DFT results

## amorphous SiO2 bearing 4.1 OH groups per square nanometer, C atom (in C4H11O3Si; bonded to 2 H, O and C; one of 2 alike) of the adsorbed product of the step O-Si(OEt)3* + H2O → O-Si(OH)(OEt)2* + EtOH (earlier: Si(OEt)4 binds at O-H and loses OEt as EtOH), surface concentration Γ = 0.69 nm⁻²
r2SCAN on r2SCAN+rVV10 geometries results
remark: one small patch, and a learned potential made the glass; the surface is metastable, as it has a lower form; the product may have lower forms
Bader charge on C in the ground state: 0.57 e
Q_Bader of C (final state, incl. core-hole charge): -0.52 e
core-hole-induced increase in the adsorbate's Bader electron count (overestimates CT): 0.05
peak-to-peak variation of the initial-state carbon 1s shift among like atoms: 0.14 eV

## pristine p(2×2)-reconstructed Si(100) with buckled dimers, C atom (bonded to H, 2 C and Zr; one of 5 alike) of intact adsorbed ZrCp(NMe2)3, surface concentration Γ = 0.85 nm⁻²
r2SCAN on r2SCAN+rVV10 geometries results
remark: partly dissociated, with a bond stretched by over 18%
Bader charge on C in the ground state: -0.14 e
peak-to-peak variation of the initial-state carbon 1s shift among like atoms: 0.13 eV

## Mo(110) with one threefold-site O atom per two top-layer Mo atoms (2×1 periodicity), C atom (in C4H9S; bonded to 2 H and 2 C; one of 2 alike) of reacted BuSH (split into C4H9S (on Mo) and H (on Mo)), surface concentration Γ = 0.89 nm⁻²
r2SCAN on r2SCAN+rVV10 geometries results
remark: other products may be lower; the hole is probably overscreened in this small cell
Q_Bader of C (final state, incl. core-hole charge): -1.06 e
core-hole-induced increase in the adsorbate's Bader electron count (overestimates CT): 0.36

## pristine Ru(0001), C atom (in CH3AlCl; bonded to 3 H and Al) of reacted AlMeCl2 (split into CH3AlCl (on Ru) and Cl (on Ru)), surface concentration Γ = 0.99 nm⁻²
r2SCAN on r2SCAN+rVV10 geometries results
remark: other products may be lower
Bader charge on C in the ground state: -0.73 e
Q_Bader of C (final state, incl. core-hole charge): -1.36 e
core-hole-induced increase in the adsorbate's Bader electron count (overestimates CT): 0.62

## F-terminated amorphous HfO2 (6.7 F nm⁻²), C atom (bonded to 3 H and Si; one of 3 alike) of intact adsorbed SiMe3(NMe2), surface concentration Γ = 0.84 nm⁻²
r2SCAN on r2SCAN+rVV10 geometries results
remark: one small patch, and a learned potential made the glass; the surface is metastable, as it has a lower form
Bader charge on C in the ground state: -0.73 e
Q_Bader of C (final state, incl. core-hole charge): -1.39 e
core-hole-induced increase in the adsorbate's Bader electron count (overestimates CT): 0.08
peak-to-peak variation of the initial-state carbon 1s shift among like atoms: 0.39 eV

## amorphous Al2O3 bearing 7.2 OH groups per square nanometer, C atom (bonded to H and 2 C; one of 4 alike) of intact adsorbed benzotriazole, surface concentration Γ = 0.90 nm⁻²
r2SCAN on r2SCAN+rVV10 geometries results
remark: one small patch, and a learned potential made the glass; the surface is metastable, as it has a lower form
Bader charge on C in the ground state: 0.08 e
Q_Bader of C (final state, incl. core-hole charge): -1.21 e
core-hole-induced increase in the adsorbate's Bader electron count (overestimates CT): 0.09
peak-to-peak variation of the initial-state carbon 1s shift among like atoms: 0.20 eV